First-principles data

Calculations on the reactant complex of the gas-phase ligand exchange Ta(CH3)3Cl2 + GeH4 → TaH(CH3)3Cl + GeH3Cl (singlet) with ωB97X-D3(BJ) yield a Ge-Cl distance (bond that the reaction forms) of 3.63 Å and a Ge-Cl Mayer bond order (bond that the reaction forms) of 0.00.

With ωB97X-D3(BJ), we obtain for the TS of the ligand exchange SnCl$_2$(g) + GeH$_4$(g) → SnHCl(g) + GeH$_3$Cl(g) (singlet path) a Ge-Cl distance (forming bond) of 2.45 Å and a Ge-Cl Mayer bond order (forming bond) of 0.51.